Computed values

Compound	Space group	Method	Result
Mg2Au3TaO6	No. 12	HSE06	enthalpy of formation -1.8 eV/atom
VSbO5	No. 14	r²SCAN+U+rVV10	mean atomic volume 11 Å^3/atom
MgPt3	Pm-3m	r²SCAN+rVV10	modulus of elasticity in shear 91 GPa; Young's modulus E 240 GPa
ThTiN2	No. 62	r2SCAN	modulus of elasticity in shear 128 GPa; Young's modulus E 320 GPa